Formula & Space group & Case & Functional & Distance between B and its 4 nearest In neighbours [Å] \\
\hline
zinc-blende indium arsenide & F-43m & B_As center, in the q = -2 charge state & GGA-PBEsol & 2.28 \\